First-principles data

| compound | space group | case | method | remark | result |
|---|---|---|---|---|---|
| Ta3Cr | P4/mmm | -2% isotropic strain within the (100) plane | PET-OMat-S (machine-learned potential) | - | ΔE vs. the undeformed cell 10.29 meV/atom; average in-plane stress (tensile positive) -5.000 GPa |
| ZnAl6SiN8 | P-42m | - | DFT-r2SCAN | - | CBM effective mass 0.47 m_0 |
| In3GaP3Sb | R3m | -1.5% uniaxial strain along [1-100] | DFT-HSE06 | - | calculated band gap 0.68 eV |
| CaNi2Ga | P63/mmc | - | DFT-PBEsol | - | DOS within ~0.2 eV of E_F 0.600 states/eV per atom; Hill-averaged shear modulus G_H 33.15 GPa; Hill Young's modulus E_H 86.16 GPa; elastic constant C11 177.3 GPa; elastic constant C12 82.68 GPa; elastic constant C13 22.67 GPa |
| ZnPt2In | Pmm2 | - | HSE12 | - | softest optical mode frequency at q = 0 (negative if unstable) 35.55 1/cm |
| Hg2SSe | P63mc | - | PET-OMAD-S (machine-learned potential) | - | softest optical mode frequency at q = 0 (negative if unstable) 18.10 1/cm |
| ordered Sr0.5Ca1.5AuSb | P-4m2 | - | DFT-PBEsol | - | Hill-averaged shear modulus G_H 27.47 GPa; Hill Young's modulus E_H 69.31 GPa; highest Γ-point phonon frequency of the simulation cell 209.8 1/cm; formation energy referenced to the Fm-3m phases of Sr2AuSb and Ca2AuSb 8.144 meV/atom; ν_VRH 0.262; polycrystalline longitudinal sound velocity 3.574 km s⁻¹ |
| SrAl2Te2Se2 | Pnc2 | - | DFT-PBEsol | - | average volume per atom 29.0 Å^3/atom |
| CaAl2C2 | P-3m1 | - | AK13 | - | CBM effective mass 0.44 m_0 |
| BaRuF6 | R-3m | - | revTPSS | - | maximum spin magnetic moment on a single atom 1.557 μ_B |
| LaYV2O8 | I-4m2 | - | DFT-PBEsol | - | formation energy from the elements -3.08 eV per atom |
| ordered LiMg0.5Hg0.5F3 | R3 | - | DFT-PBEsol | - | CBM effective mass 0.62 m_0 |
| orthorhombic platinum monogermanide | - | -3% isotropic strain within the (001) plane | PET-OMat-S (machine-learned potential) | without LO-TO splitting | top zone-centre optical mode 245 1/cm |
| PdTeSe | Pmn21 | - | DFT-r2SCAN | - | intrinsic resistivity at 300 K 57.3 uOhm cm |
| Al2BP2As | P3m1 | -1.5% isotropic strain within the (10-10) plane | DFT-r2SCAN | - | softest optical mode frequency at q = 0 (negative if unstable) 92.43 1/cm; isotropic average of the lattice thermal conductivity tensor at 300 K 46.70 W/m·K; phonon thermal conductivity perpendicular to the c-axis at 300 K 50.34 W/m·K; lattice thermal conductivity κ_L along c at 300 K 39.42 W/m·K; lattice thermal conductivity (κ_xx + κ_yy + κ_zz)/3 at 300 K with one isotope per element 47.05 W/m·K |
| AlHfZn | I4mm | - | DFT (LDA) | - | DOS within ~0.2 eV of E_F 0.521 states/eV per atom; average Fermi velocity 5.081 10⁵ m/s |
| InAlSe2 | I4/mcm | - | DFT-r2SCAN | - | average volume per atom 25.7 Å^3/atom |
| KRbIn2As2O | Cm | shear strain of +1.5% between the [010] and [100] directions | r2SCAN+rVV10 | - | ΔE vs. the undeformed cell 0.389 meV/atom; shear stress σ_s 0.318 GPa |
| Rb2LiIrBr6 | P-3m1 | +2.4% equibiaxial strain in (11-20), other strain components zero | r2SCAN+SOC | - | calculated band gap 1.86 eV |
| AlB2-type TiB2 | P6/mmm | - | r2SCAN+SOC | - | DOS within ~0.4 eV of E_F 0.135 states/eV per atom; isotropically averaged Drude plasma energy 3.702 eV; unscreened plasma energy in the basal plane 3.793 eV; directionally averaged resistivity–mean free path product 22.79 10⁻¹⁶ Ω m²; in-plane ρ_0 × λ (⊥ c) 20.94 10⁻¹⁶ Ω m²; ρλ product along [001] 27.67 10⁻¹⁶ Ω m² |
| ZnHgGe2O6 | R3 | - | mTASK | - | m_h* (harmonic average over directions) 1.478 m_0 |
| BaAuInGe2 | I4mm | - | DFT-HSE06 | - | average volume per atom 24.6 Å^3/atom |
| W3Ir | Pm-3n | - | DFT-HSE06 | - | DOS within ~0.2 eV of E_F 0.616 states/eV per atom |
| Au2N2C2SO | Pm | +2% isotropic strain within the (001) plane | rVV10 | without LO-TO splitting | top zone-centre optical mode 2160 1/cm |